DFT results

formula; symmetry; method; superconducting temperature by anisotropic Eliashberg theory [K]; lab value
La2Th; P-3m1; anisotropic Eliashberg theory in PBEsol; 10.7; -
tetragonal InPb₂Sn₂; No. 139; anisotropic Eliashberg theory in PBEsol; 6.4; -
hexagonal AlGa; No. 194; anisotropic Eliashberg theory in PBEsol; 4.3; -
tetragonal La₆ThY; No. 123; anisotropic Eliashberg theory in PBEsol; 9.1; -
Y3MgN; Pm-3m; anisotropic Eliashberg theory in PBEsol; 0.0; -
tetragonal Mo₅Re₃; No. 115; anisotropic Eliashberg theory in PBEsol; 16.2; -
tetragonal GeHfSe; No. 129; anisotropic Eliashberg theory in PBEsol; 0.0; -
cubic LiMg₂Pt; No. 225; anisotropic Eliashberg theory in PBEsol; 0.0; -
orthorhombic ditungsten boride; No. 63; anisotropic Eliashberg theory in PBEsol; 2.2; W2B (I4/mcm): superconducting temperature 3.1 K
orthorhombic Ga₂SiSr; No. 63; anisotropic Eliashberg theory in PBEsol; 0.3; -
HfTiN2; R-3m; anisotropic Eliashberg theory in PBEsol; 8.5; -
trigonal IrPTh; No. 156; anisotropic Eliashberg theory in PBEsol; 1.0; -